First-principles data

| Crystal | Functional | Mean electron effective mass [electron masses] |
|---|---|---|
| wurtzite BN | DFT (r2SCAN) | 0.40 |